formula & system & functional & remark & result \\
\hline
the reaction CH2C(C)N* → CH2CC* + N* on Al-terminated Al3Ta(110) & - & optB88-vdW//rev-vdW-DF2 & not checked against measurements & Δ_rE for separately adsorbed species 0.40 eV \\
reaction CoCp(CO)* → Co(Cp)* + CO* on Al/Co-terminated CoAl(110) & - & rev-vdW-DF2 & this method puts whole depositions too far uphill & Δ_rE for separately adsorbed species -0.31 eV \\
stepped 4H-SiC(000-1) surface with bilayer steps, H-terminated except at the reaction site & reaction CH3* + H* → CH2* + H2(g) (elimination from an adsorbed fragment; the group's H leaves with the other site's H, and its C atom bonds to that site) at an atom of a step's edge and the lower terrace's nearest (Si-CH3 and C-H), in-plane supercell area 2.62 nm² & HSE06-D3(BJ)//r2SCAN+rVV10 & not checked against measurements & reaction energy ΔE_r to the isolated products 2.66 eV; reaction energy to the adsorbed products, before desorption 2.59 eV; energy needed to release the adsorbed product into the gas phase 0.07 eV \\
α-Al2O3(0001), hydroxylated, 15.3 bridging OH groups/nm² & reaction O-H* + O-AlEt2* → (O)2AlEt* + C2H6 (later ligand exchange; following O-H* + AlEt3 → O-AlEt2* + C2H6; the grafted Al is bonded to one O and one OH of the surface), in-plane supercell area 1.37 nm² & HSE06-D3(BJ)//r2SCAN+rVV10 & not checked against measurements & reaction energy ΔE_r to the isolated products -0.96 eV; reaction energy to the adsorbed products, before desorption -1.27 eV; energy needed to release the adsorbed product into the gas phase 0.31 eV \\
reaction Mo((CH3)3CN)(N(CH3)2)2* → Mo(N(CH3)2)2* + (CH3)3CN* on Si-terminated hexagonal MoSi2(10-11) & - & optB88-vdW//rev-vdW-DF2 & this method puts whole depositions too far uphill & Δ_rE for separately adsorbed species -0.87 eV \\
Si(001)-(2×1) with all other surface sites capped by H & reaction GeH3* → GeH* + H2(g) (elimination from an adsorbed fragment; the group's H leaves with one of its own H atoms) at the two atoms of one dimer (Si-GeH3 and Si-H), in-plane supercell area 2.36 nm² & rev-vdW-DF2//r2SCAN+rVV10 & not checked against measurements; the surface rearranged as it relaxed & reaction energy ΔE_r to the isolated products 1.21 eV; reaction energy to the adsorbed products, before desorption 1.17 eV; energy needed to release the adsorbed product into the gas phase 0.04 eV \\
wurtzite CoO(0001) with 5.7 bridging OH per nm² (a model of cobalt's native oxide) & reaction [C4H9S]* + MoCl5 → Cl* + [C4H9S]MoCl4 at a full inhibitor layer of butanethiol (bound by BuSH + OH* → C4H9S* + H2O; 5.7 per nm²), 1.40 nm² cell & optB88-vdW//r2SCAN+rVV10 & not checked against measurements; other bonds change too; the separated products may be too high; this method nearly closes the oxide's gap & energy of the separated products relative to the separated reactants -0.02 eV \\
O2(ads) → 2 O(ads) on Ru(10-15) covered with 5.9 C2H5 nm⁻² & slab cell with a surface area of 1.35 nm² & optB88-vdW//rev-vdW-DF2 & not checked against measurements; it may split as it lands; the layer rearranges into a lower form than its reference; the layer has a lower arrangement that the search missed; the search may have missed a lower arrangement of the layer & Δ_rE for separately adsorbed species -3.49 eV \\
decomposition of adsorbed CCHCHCCHC to adsorbed CCHCHC and adsorbed CHC on Rh(111) with 6.0 preadsorbed O atoms per nm² & slab cell with a surface area of 1.01 nm² & RPBE//rev-vdW-DF2 & not checked against measurements & Δ_rE for separately adsorbed species 1.15 eV \\
formation of Ir(CH3CH(CH2)CH3)(CO)3* and Al(CH3CH(CH2)CH3)2Cl* from Ir(CO)3* and Al(CH3CH(CH2)CH3)3Cl* on the Al/Ir-terminated IrAl(110) slab & - & optB88-vdW//rev-vdW-DF2 & this method puts whole depositions too far uphill; a bond is so stretched that an adsorbate may be little more than its pieces; an adsorbate has partly split & Δ_rE for separately adsorbed species -1.08 eV \\
(001)-(2×1) surface of Ge, clean away from the reaction site & reaction SiH3* → SiH2* + H* (decomposition of an adsorbed fragment; the group's H moves to a surface Ge atom that is bonded to its site, and its Si atom bonds to a surface Ge atom that is bonded to its site) at neighbouring atoms of two dimers in one row (Ge-SiH3 and Ge-H), in-plane supercell area 2.56 nm² & rev-vdW-DF2//r2SCAN+rVV10 & not checked against measurements; a state with two lone dangling bonds may have a lower, spin-polarized form & reaction energy (negative = exothermic) 0.38 eV \\
loss of one H atom from adsorbed CH3NH2 to the surface, forming CH2NH2* and H*, on Si-terminated Mo3Si(110) & - & r2SCAN+rVV10//rev-vdW-DF2 & not checked against measurements & Δ_rE for separately adsorbed species 0.40 eV \\
otherwise clean In0.5Ga0.5As(110) & reaction CH3* + H* → CH4(g) (recombinative desorption) at two bonded surface atoms (Ga-CH3 and As-H), 1.46 nm² cell & rev-vdW-DF2//r2SCAN+rVV10 & not checked against measurements; one random arrangement of the alloy & reaction energy ΔE_r to the isolated products -0.35 eV; reaction energy to the adsorbed products, before desorption -0.49 eV; energy needed to release the adsorbed product into the gas phase 0.14 eV \\
bare Cu(111) surface & reaction [C2H5S]* + Ru(EtCp)2 → EtCp* + [C2H5S]Ru(EtCp) (Ru(EtCp)2 = bis(ethylcyclopentadienyl)ruthenium) at a full inhibitor layer of ethanethiol (bound by EtSH → C2H5S* + ½ H2; 6.1 per nm²), less one molecule per cell,, in-plane cell area 1.48 nm² & rev-vdW-DF2//r2SCAN+rVV10 & not checked against measurements & energy of the separated products relative to the separated reactants 2.76 eV \\
otherwise H-terminated Si(001)-(2×1) with a top layer of Ge & reaction AsHC(CH3)3* → AsH2* + CH2C(CH3)2(g) (β-hydride elimination; the group's β H atom goes to the As atom that bore the alkyl) at the two atoms of one dimer (Ge-AsHC(CH3)3 and Ge-H), in-plane supercell area 2.36 nm² & ωB97M-V//r2SCAN+rVV10 & not checked against measurements & reaction energy ΔE_r to the isolated products 1.17 eV; reaction energy to the adsorbed products, before desorption 0.95 eV; energy needed to release the adsorbed product into the gas phase 0.22 eV \\
the reaction AlH(N(CH3)2)* → AlH* + N(CH3)2* on W(110) & - & r2SCAN+rVV10//rev-vdW-DF2 & this method puts whole depositions too far uphill & Δ_rE for separately adsorbed species 0.03 eV \\
reaction Ta(N(CH3)2)2(NH)* → Ta(N(CH3)2)(NH)* + N(CH3)2* on N-terminated ε-TaN(10-11) & - & r2SCAN+rVV10//rev-vdW-DF2 & this method puts whole depositions too far uphill & Δ_rE for separately adsorbed species 0.39 eV \\
the reaction Al(C2H5)(Cp)* → Al(C2H5)* + (Cp)* on Al-terminated γ-TiAl(110) & - & rev-vdW-DF2 & this method puts whole depositions too far uphill & Δ_rE for separately adsorbed species -0.21 eV \\
the reaction IrI3* → IrI2* + I* on Si-terminated IrSi(011) (axes b < a < c) & - & rev-vdW-DF2 & this method puts whole depositions too far uphill & Δ_rE for separately adsorbed species -0.44 eV \\
amorphous TiO2 surface bearing 4.1 OH groups per nm² & reaction [C4H10O3P]H* + HfCl4 → [C4H10O3P]HfCl3* + HCl at a full inhibitor layer of butylphosphonic acid (bound by BuPO3H2 + OH* → PC4H10O3* + H2O; 3.4 per nm²), less one molecule per cell,, in-plane cell area 1.46 nm² & r2SCAN+rVV10 & not checked against measurements; one patch of a glass that a learned potential made; the reference layer relaxed to a lower form & adsorbed-product state energy with respect to the isolated reactants -0.74 eV \\
the reaction CHCHCCCH* → CHCHC* + CHC* on Co/Si-terminated CoSi(100) & - & rev-vdW-DF2 & not checked against measurements & Δ_rE for separately adsorbed species 0.75 eV \\
the reaction TaF5* + SiH3* → TaF4* + SiH3F* on Si-terminated TaSi2(10-12) & - & rev-vdW-DF2 & this method puts whole depositions too far uphill & Δ_rE for separately adsorbed species -0.38 eV \\
CCHCHCH(O)CC(ads) → CCHCHCHO(ads) + C2(ads) on Mo(321) & - & r2SCAN+rVV10//rev-vdW-DF2 & not checked against measurements & Δ_rE for separately adsorbed species -0.76 eV \\
amorphous Si3N4 with 4.3 NH2 and 4.3 NH per nm², carrying the product of Ru(dmbd)(CO)3 → Ru(dmbd)(CO)2* + CO & reaction Ru(dmbd)(CO)2* + H2 → RuH(CO)2(dmbd·H)*, in-plane cell area 1.16 nm² & HSE06-D3(BJ)//r2SCAN+rVV10 & not checked against measurements; its edge-sharing tetrahedra may be unusually reactive; one patch of a glass that a learned potential made; the slab has a lower form & adsorbed-product state energy with respect to the isolated reactants -0.01 eV \\
HfO2 (amorphous) & reaction Hf-O + HCl → Hf-Cl + H-O of one molecule with one Hf-O bond, one bond selected for low TS and product energies, r = 1.92 Å, CN(attacked Hf) = 7 O, CN(leaving O) = 2 Hf, angle at the leaving atom 113° & r2SCAN+rVV10 & this method missed its lab check on reaction energies; a learned potential made the glass; other bonds change too; the search is unsure in glasses with a metal; the molecule falls apart with no barrier; the attacked bond doesn't fully break & reaction energy relative to the gas-phase molecule and the pristine glass (negative = exothermic) -0.67 eV \\
CH2C(a) → CH2(a) + C(a) on the iridium (111) surface & - & r2SCAN+rVV10//rev-vdW-DF2 & not checked against measurements & Δ_rE for separately adsorbed species 0.63 eV \\
loss of one H atom from adsorbed CH2CHC to the surface, forming CHCHC* and H*, on Si-terminated NiSi2(111) & - & RPBE//rev-vdW-DF2 & not checked against measurements & Δ_rE for separately adsorbed species 0.12 eV \\
SiBr3I* → SiBr2I* + Br* on the Si-terminated C54-TiSi2(111) surface & - & r2SCAN+rVV10//rev-vdW-DF2 & not checked against measurements & Δ_rE for separately adsorbed species -1.06 eV \\
amorphous SiO2 surface bearing 4.1 OH groups per nm² & reaction RuCpEt(CO)2 → Ru(C5H5)Et(CO)* + CO (RuCpEt(CO)2 = dicarbonyl(cyclopentadienyl)(ethyl)ruthenium), in-plane cell area 1.45 nm² & optB88-vdW//r2SCAN+rVV10 & not checked against measurements; one patch of a glass that a learned potential made; the slab has a lower form & adsorbed-product state energy with respect to the isolated reactants 0.83 eV; energy of the separated products relative to the separated reactants 1.18 eV; E(separated products) − E(separated reactants), with the surface annealed 1.03 eV; energy cost of desorbing the volatile by-product 0.35 eV \\
amorphous Ta2O5 with 4.7 OH groups per square nanometer & reaction O-H* + Zr(NMe2)4 → O-Zr(NMe2)3* + HNMe2 (first ligand exchange), in-plane supercell area 1.27 nm² & rev-vdW-DF2//r2SCAN+rVV10 & not checked against measurements; one patch of a glass that a learned potential made; other bonds change too & overall reaction energy, from separated reactants to separated products -1.56 eV; energy needed to release the adsorbed product into the gas phase 0.35 eV \\
SiHI2* -> SiI2* + H* on δ-Ni2Si(100) with Ni termination, in the b < a < c setting & - & RPBE//rev-vdW-DF2 & not checked against measurements; a bond is so stretched that an adsorbate may be little more than its pieces & Δ_rE for separately adsorbed species 0.16 eV \\
CH3OH* → CH3* + OH* on the Sc/Si-terminated ScSi(010) surface (lattice parameters c < a < b) & - & rev-vdW-DF2 & not checked against measurements; the program warned about an electronic state & Δ_rE for separately adsorbed species -1.90 eV \\